Computed values

formula  symmetry  system  functional  remark  result
Mo2TaN3  P-6m2, No. 187  -  r²SCAN+D3(BJ)-ATM  -  density of states within about 0.4 eV of the Fermi level 0.392 states/eV per atom
Co3Ru2Si10  R-3m, No. 166  -  DFT-r2SCAN  -  density of states within about 0.4 eV of the Fermi level 0.356 states/eV per atom
Ni2Pt2Co2RuMn  P4/mmm, No. 123  -  DFT-r2SCAN  -  density of states within about 0.4 eV of the Fermi level 0.753 states/eV per atom; spin polarisation near the Fermi level -18.77 %; largest spin moment on one atom 3.685 μB
klockmannite CuSe  P63/mmc  -  vdW-DF-cx  -  density of states within about 0.4 eV of the Fermi level 0.376 states/eV per atom
Nb3CoS6  P6322, No. 182  under biaxial strain of -1.5% in the (0001) plane  GFN1-xTB (tight binding)  -  density of states within about 0.4 eV of the Fermi level 0.769 states/eV per atom; energy relative to the unstrained cell 2.469 meV/atom; mean in-plane stress, positive in tension -2.130 GPa
Mo3Sb7  Im-3m  at 3 GPa  DFT-PBE  doubtful  density of states within about 0.4 eV of the Fermi level 0.718 states/eV per atom
IrCoRu2Si8  R3m, No. 160  -  PW91  -  density of states within about 0.4 eV of the Fermi level 0.416 states/eV per atom
Co12NbTi3  Cmmm, No. 65  at 2.5 GPa  vdW-DF-C09  -  density of states within about 0.4 eV of the Fermi level 1.239 states/eV per atom
AlGa2B3N6  P3m1, No. 156  -  r²SCAN+rVV10  -  density of states within about 0.4 eV of the Fermi level 0.239 states/eV per atom
TaNb3Co8  R3m  +0.8% uniaxial strain along [0001]  DFT-PBE  -  density of states within about 0.4 eV of the Fermi level 1.560 states/eV per atom; spin polarisation near the Fermi level -5.71 %; largest spin moment on one atom 0.255 μB; energy relative to the unstrained cell 0.741 meV/atom; uniaxial stress, positive in tension 2.633 GPa
Zr2Se3Te  P-3m1, No. 164  -  PBE+D3(BJ)  -  density of states within about 0.4 eV of the Fermi level 0.236 states/eV per atom
MoTiGe4  P2/c, No. 13  -  DFT-r2SCAN  -  density of states within about 0.4 eV of the Fermi level 0.439 states/eV per atom
Ni9Fe2Mn  P4/mmm, No. 123  under biaxial strain of +2.25% in the (001) plane  WC  -  density of states within about 0.4 eV of the Fermi level 0.848 states/eV per atom; spin polarisation near the Fermi level -34.28 %; largest spin moment on one atom 3.221 μB
Ni2FeMn  Cmmm, No. 65  under biaxial strain of -1.2% in the (100) plane  DFT-PBEsol  -  density of states within about 0.4 eV of the Fermi level 1.046 states/eV per atom; largest spin moment on one atom 2.744 μB; energy relative to the unstrained cell 4.196 meV/atom; mean in-plane stress, positive in tension -5.286 GPa
In10CdCa  P6/mmm, No. 191  -  DFT-PBE  -  density of states within about 0.4 eV of the Fermi level 0.513 states/eV per atom
tungsten carbide  P63mc, No. 186  -  DFT-PBE  -  density of states within about 0.4 eV of the Fermi level 0.506 states/eV per atom